Computed values

- hydroxylated monoclinic HfO<sub>2</sub>(-111) surface (2.3 terminal OH/nm², 2.3 bridging OH/nm²), surface Hf atom (bonded to 6 O, and to N of the adsorbate; 1.5 Å below the adsorbate-free surface's top heavy atom) beside intact adsorbed SiMe3(NMe2), adsorption density 0.76 nm⁻²: HSE06 ΔSCF on r²SCAN+rVV10 geometries (remark: its lab check passed, but had no case like this; less sure for a transition metal in a compound) ΔBE(Hf 4f7/2) vs. the substrate peak 0.24 eV